Simulation summary

Carbon substituting for oxygen adjacent to a lithium interstitial (C_O–Li_i) in alpha-quartz silicon dioxide (#154) (charge -1) was studied in r2SCAN, where its Bader charge of Si (one atom 0.7 Å from the defect's centre) equals 3.10 e, its Bader charge of O (one atom 1.1 Å from the defect's centre) equals -1.64 e, its Bader charge of O (mean over 2 atoms 1.8 Å from the defect's centre) equals -1.62 e, its Bader charge of O (one atom 2.7 Å from the defect's centre) equals -1.57 e, its Bader charge of O (one atom 3.3 Å from the defect's centre) equals -1.62 e and its Bader charge of Si (one atom 3.4 Å from the defect's centre) equals 3.10 e.